## Sc3AsS3 in Pm-3m
HSE06 results
theoretical band gap: 0.49 eV

## Hg3Te2Se in C2
HSE06 results
theoretical band gap: 1.05 eV